DFT results

With r2SCAN meta-GGA, we obtain for Y₂Ni₂Pt₅Al (P4/mbm, #127) a states at the Fermi level per eV per atom of its element (Y 4d) of 0.33, a states at the Fermi level per eV per atom of its element (Ni 3d) of 0.83, a states at the Fermi level per eV per atom of its element (Pt 5d) of 0.39 and a states at the Fermi level per eV per atom of its element (Al 3p) of 0.55.